Ir2Cu2S5O in P1; optPBE-vdW (remark: doubtful: it includes the strain energy of another functional's geometry); mixing energy relative to IrCuO₃ and IrCuS₃ in the C2/m structure: 46.81 meV/atom
CdZn₂HgSe₃Te in Cm; Stillinger-Weber (force field); Hill shear modulus: 26.62 GPa; Hill Young's modulus E_H: 69.52 GPa; highest Γ-point phonon frequency of the simulation cell: 304.5 cm-1; mixing energy relative to CdHg₃Se₃Te and CdZn₃Se₃Te in the R3m structure: 5.570 meV/atom; isotropic Poisson ratio (VRH): 0.306; polycrystalline longitudinal elastic wave velocity v_l: 3.889 km/s
B19 MoRh, (001) surface plane, 9.6 Å film; optB88-vdW; calculated E_gap: 0.00 eV; vs measured: bulk MoRh (phase not stated): band gap = 0 eV (a metal, no gap)
Y3Sc3AsS5 in Cm; PET-MAD-S 1.6 (machine-learned potential); transverse sound velocity v_t of the polycrystalline aggregate: 3.359 km/s; Debye temperature from elastic constants: 410.1 K